Calculated properties

formula & case & method & remark & tensile surface stress along the 6.08 Å in-plane lattice vector (compression negative) [N/m] & surface stress τ transverse to the 6.08 Å unit-cell edge (τ > 0 tensile) [N/m] & absolute value of the shear surface stress τ$_{xy}$ with x parallel to the 6.08 Å lattice vector [N/m] \\
\hline
free-standing 9-cation-layer (11$\bar{2}$0) slab of hexagonal P-3m1 La$_{2}$O$_{3}$ & indexed on a 3.9 × 3.9 × 6.1 Å cell, bare & r²SCAN+rVV10 & not checked against measurements & -0.25 & 1.54 & 1.07 \\